Simulation summary

- substrate-free ZrO₂ film with a thickness of 8 cation layers, cut parallel to the (110) plane of the polar Pca21 crystal, polar axis: c, surface substitution: O by NH, 1 per face, cell area: 37 Å²: one-shot HSE06 on r2SCAN+rVV10 orbitals and geometries (remark: not checked against measurements; sensitive to the arrangement of H; the k-mesh can miss a band edge) two-surface average ionization energy (IE) 6.11 eV, Eea averaged over the two sides 1.28 eV, calculated VBM–CBM gap (counting any surface states) 4.83 eV
- a free-standing (010) film of 6 cation layers cut from polar orthorhombic (Pca21) HfO2, polar axis c, with 1 × (3 O replaced by 2 N) on each face per 26 Å² cell: HSE06 on r2SCAN+rVV10 geometries (remark: this method missed its lab check; the k-mesh can miss a band edge) mean bulk-based ionization potential (IP) of the top and bottom surfaces 8.29 eV
- a free-standing (111) film of 5 cation layers cut from polar orthorhombic (Pca21) Hf0.5Zr0.5O2, polar axis c, Hf and Zr in alternate planes, with 1 × (O replaced by N on the positive face and O replaced by F on the negative face) per 45 Å² cell: one-shot HSE06 on r2SCAN+rVV10 orbitals and geometries (remark: this method missed its lab check; the k-mesh can miss a band edge) ionisation energy from the bulk band edge (polarisation's positive face) 7.65 eV, IE from the bulk valence band edge (P⁻ face) 7.90 eV